Calculated properties

- β-Si₃N₄ (#176), C-B pair (C(N)–B(Si)), charge +2, on the N site with 3 Si at 1.73 Å: r²SCAN Bader charge on a single N atom at 3.7 Å from the defect centre -2.30 e, Bader charge on a single N atom at 3.8 Å from the defect centre -2.25 e, Bader charge on a single N atom at 4.2 Å from the defect centre -2.29 e